formula; case; functional; remark; result
wurtzite ZnO(0001) with a bridging hydroxyl coverage of 5.6 OH/nm²; reaction O-H* + MoO2Cl2 → O-MoO2Cl* + HCl (first ligand exchange), 1.08 nm² slab cell; ωB97M-V//r2SCAN+rVV10; "not checked against measurements; a more strongly bound state lies off this path; other bonds change too; the polar slab has an unscreened field"; adsorption energy before reaction (negative if bound) -3.04 eV
(2×1) Si(100) with H on every dimer atom, one each; "etch step (*Ge)(*Si)(*SiH)SiF + HF(g) → (*Ge)(*Si)SiF2 + *SiH2 (HF breaking the Si-Si dimer bond; Ge in place of one of the site's Si neighbours), lateral cell area of 1.18 nm²"; rev-vdW-DF2//r2SCAN+rVV10; not checked against measurements; "adsorption energy before reaction (negative if bound) -0.34 eV; reaction energy (from the separated reactants to the product) -1.43 eV"
adsorbate-free anatase TiO2(101); etch step SOCl2(g) → Cl (on 1 Ti) + SOCl (on 1 O and 1 Ti) (SOCl2 breaking its S-Cl bond), periodic slab with a lateral area of 1.16 nm²; RPBE//r2SCAN+rVV10; not checked against measurements; "adsorption energy before reaction (negative if bound) 0.08 eV; reaction energy (from the separated reactants to the product) -0.06 eV"
hydroxylated α-cristobalite SiO2(101) (4.9 OH/nm², single silanols); etch step (*O)3Si(CF3) + H2O(g) → (*O)2Si(CF3)(OH) + *OH (H2O breaking the Si-O back bond), periodic slab with a lateral area of 1.63 nm²; HSE06-D3(BJ)//r2SCAN+rVV10 with a ωB97M-V cluster correction; not checked against measurements; "adsorption energy before reaction (negative if bound) -0.53 eV; reaction energy (from the separated reactants to the product) 0.03 eV"